Formula & Space group & Theory & Average Bader volume of Ca [Å3] & Average Bader volume of Zn [Å3] & Average Bader volume of Ga [Å3] \\
\hline
Ca4Zn3Ga & R-3m & r2SCAN & 15.3 & 32.5 & 36.3 \\